formula, space group, case, method, remark, result
ordered Cs0.2Rb0.8I, #166, "rubidium-site barium (Ba_Rb) (site 2 of 2), 1 out of 12", GGA-PBEsol, "doubtful: the moment doesn't fit the electron count, so bands are partly filled on this k-mesh", net magnetic moment of the simulation cell (spin only) 0.778 μB; maximum atom-resolved spin moment 0.139 μB
Be12Au, #139, "neutral interstitial hydrogen (H_i), supercell size: 52 atoms, chemical potential limit: Au-rich", HSE, doubtful: it includes the strain energy of another functional's geometry, formation enthalpy 1.30 eV
CaPdAs2(001), #63, film 6.9 angstroms in thickness, GGA-PBEsol, -, surface energy 0.67 J/m²
YMnGe, #129, -, GGA-PBEsol, without LO-TO splitting, highest phonon wavenumber at q = 0 (without LO–TO splitting) 266 1/cm
Sc2NiAl8, #123, "scandium-site zirconium (Zr_Sc), 1 out of 8", GGA-PBEsol, -, substitutional energy -0.07 eV
SnGeSi, #164, "neutral tin-on-silicon antisite (Sn_Si), 24-atom supercell, referenced to the pure elements", r²SCAN, -, formation enthalpy 0.00 eV
Sr2Ti2AsSbOF2, #107, "oxygen-site sulfur (S_O), 1 out of 4", r²SCAN, -, substitutional energy 3.49 eV
scheelite SrWO4, -, "tungsten-site hafnium (Hf_W), 25% Hf-doped", DD-r²SCANH, -, net magnetic moment of the simulation cell (spin only) 2 μB